Computed values

tetragonal Mg$_{2}$Ru$_{5}$GaSi$_{2}$ (magnesium ruthenium gallium silicide) in P4/mbm / r2SCAN meta-GGA / saturation magnetization: 0.17 T / spin polarization at the Fermi level: -35 %
Sr2CdPtO6 in P21/c / r2SCAN meta-GGA / saturation magnetization: 0.17 T / spin polarization at the Fermi level: -100 %
orthorhombic Cl$_{2}$KPuTe in Cmcm / r²SCAN+rVV10 / saturation magnetization: 0.36 T / spin polarization at the Fermi level: 100 %
monoclinic BaCuO$_{6}$Se$_{2}$ in P2$_{1}$/c / r²SCAN+U / saturation magnetization: 0.074 T